Computed values

crystal	system	functional	remark	result
AlH$_3$Cl(ads) → AlH$_2$Cl(ads) + H(ads) on Al$_3$Sc(111) with mixed Al/Sc termination	-	rev-vdW-DF2	the saddle has no imaginary mode on a rigid slab; the saddle is mainly another motion than the bond's breaking	Al–H distance in the transition state, breaking bond 1.78 Å; Bader charge on the adsorbate in the transition state (net) -1.13 e; ZPVE correction to the forward barrier height 0.00 eV
isolated neutral Ca–I atom pair	lowest-lying state found, taken as positive with the positive pole at I	scalar-relativistic r2SCAN	-	μ at 1.2 Å separation -0.84 D; μ at 1.3 Å separation -0.04 D; μ at 1.4 Å separation -0.45 D; μ at 1.5 Å separation -1.37 D; μ at 1.6 Å separation -2.55 D; μ at 1.8 Å separation -3.21 D